With DFT (r2SCAN), we obtain for CsPdGaF6 (cesium palladium gallium fluoride) in P312 a mean Bader basin volume V_Bader of Cs of 37.0 Å^3, a mean Bader basin volume V_Bader of Pd of 15.9 Å^3, a mean Bader basin volume V_Bader of Ga of 6.5 Å^3 and a mean Bader basin volume V_Bader of F of 15.6 Å^3.